DFT results

- WMo2S2Se4 (Cm), -3.6% biaxial strain in the (001) plane, other dimensions held: HSE06+D3 mean distance to the nearest neighbour 2.431 Å, shortest distance from Se to its first shell of neighbours 2.476 Å, longest distance from Se to its first shell of neighbours 2.509 Å
- Ca2ZrPdO6 (Fm-3m, #225), lattice parameters set to Ba2ZrPdO6 values: HSE mean distance to the nearest neighbour 2.182 Å, mean distance from the Ca site to its 12 nearest neighbours 2.883 Å
- MnPtCuAl (F-43m), spins tetrahedral: GGA-PBEsol mean distance to the nearest neighbour 2.596 Å
- Ti6CoS2 (P-62m, #189), sheared by +3.6% between the [0001] and [1-100] axes: r²SCAN mean distance to the nearest neighbour 2.469 Å, shortest distance from Co to its first shell of neighbours 2.336 Å, longest distance from Co to its first shell of neighbours 2.409 Å
- MnFeGe (Pmmn), +2.4% biaxial strain in the (001) plane, other dimensions held: GGA-PBEsol mean distance to the nearest neighbour 2.432 Å, shortest distance from Fe to its first shell of neighbours 2.425 Å, longest distance from Fe to its first shell of neighbours 2.703 Å
- ruthenium tetroxide (C2/c, #15), ε_biax = +2% in the (001) plane, all other strains zero: HSE06+D3 mean distance to the nearest neighbour 1.670 Å, shortest distance from O to its first shell of neighbours 1.670 Å, longest distance from O to its first shell of neighbours 1.671 Å
- tungsten disulfide, ultrathin sheet, +0.5% in-plane biaxial strain: r²SCAN mean distance to the nearest neighbour 2.414 Å, height between the outermost atoms 3.109 Å, shortest distance from S to its first shell of neighbours 2.414 Å, longest distance from S to its first shell of neighbours 2.414 Å
- Ir7Ge2Si2 (P3m1, #156), lattice parameters set to Ni7Ge2Si2 values: r²SCAN mean distance to the nearest neighbour 2.313 Å, mean distance from the Ir site to its first shell of neighbours 2.521 Å
- Sn2GeS3 (C2/c, #15), lattice parameters set to Sn2GeSe3 values: r²SCAN mean distance to the nearest neighbour 2.625 Å, mean distance from the S site to its 6 nearest neighbours 2.958 Å
- 3R-Lu2CCl2, uniaxial strain ∥ [1-100]: +2%, transverse dimensions constant: r2SCAN+D3(BJ) mean distance to the nearest neighbour 2.547 Å, shortest distance from C to its first shell of neighbours 2.446 Å, longest distance from C to its first shell of neighbours 2.479 Å
- ZrNi2Cd5 (I4/mmm, #139), lattice parameters set to ZrNi2Al5 values: r²SCAN mean distance to the nearest neighbour 2.587 Å, mean distance from the Cd site to its first shell of neighbours 2.787 Å
- V8Ta (I4/mmm, #139), ε_biax = +1.5% in the (001) plane, all other strains zero: r²SCAN mean distance to the nearest neighbour 2.553 Å, shortest distance from Ta to its first shell of neighbours 2.739 Å, longest distance from Ta to its first shell of neighbours 3.129 Å
- La2PtP2 (P63/mmc, #194), lattice parameters set to La2PtAs2 values: r²SCAN mean distance to the nearest neighbour 2.871 Å, mean distance from the P site to its first shell of neighbours 2.909 Å
- ZnAl2SiN4 (I-42m, #121), lattice parameters set to ZnAl2GeN4 values: GGA-PBEsol mean distance to the nearest neighbour 1.852 Å, mean distance from the Si site to its 4 nearest neighbours 1.779 Å
- ZrSnS4 (P-4m2, #115), uniaxial strain ∥ [001]: -3%, transverse dimensions constant: HSE mean distance to the nearest neighbour 2.545 Å, shortest distance from S to its first shell of neighbours 2.531 Å, longest distance from S to its first shell of neighbours 2.589 Å
- PtAu5 (P-62m, #189): GGA-PBEsol (remark: doubtful) mean distance to the nearest neighbour 2.819 Å, mean distance from the Au site to its 12 nearest neighbours 2.868 Å
- FePd6Ni2 (Fmmm, #69), ε_biax = +2.4% in the (001) plane, all other strains zero: GGA-PBEsol mean distance to the nearest neighbour 2.603 Å, shortest distance from Pd to its first shell of neighbours 2.600 Å, longest distance from Pd to its first shell of neighbours 2.863 Å
- Ge3Bi2Te6 (R3m, #160), uniaxial strain ∥ [11-20]: +1.5%, transverse dimensions constant: r2SCAN+rVV10 mean distance to the nearest neighbour 2.935 Å, shortest distance from Bi to its first shell of neighbours 3.039 Å, longest distance from Bi to its first shell of neighbours 3.261 Å
- CaLuCuS3 (Cmcm, #63), lattice parameters set to CaScCuS3 values: r²SCAN mean distance to the nearest neighbour 2.441 Å, mean distance from the Lu site to its 6 nearest neighbours 2.659 Å
- yttrium zirconate (Fd-3m, #227), uniaxial strain ∥ [001]: +3.6%, transverse dimensions constant: HSE mean distance to the nearest neighbour 2.147 Å, shortest distance from Y to its first shell of neighbours 2.294 Å, longest distance from Y to its first shell of neighbours 2.545 Å
- CrZrN2 (C2/m, #12), up-up-down magnetic order: GGA-PBEsol mean distance to the nearest neighbour 2.079 Å
- Cd2ScPd3 (P4/mmm, #123), lattice parameters set to Mg2ScPd3 values: GGA-PBEsol mean distance to the nearest neighbour 2.749 Å, mean distance from the Cd site to its 14 nearest neighbours 2.954 Å
- Ni5Cu7 (P3m1), +2.4% biaxial strain in the (0001) plane, other dimensions held: GGA-PBEsol mean distance to the nearest neighbour 2.496 Å, shortest distance from Ni to its first shell of neighbours 2.449 Å, longest distance from Ni to its first shell of neighbours 2.543 Å
- LaV2Si2C (P4/mmm), on the lattice of LaW2Si2C: r²SCAN mean distance to the nearest neighbour 2.362 Å, mean distance from the V site to its 2 nearest neighbours 2.116 Å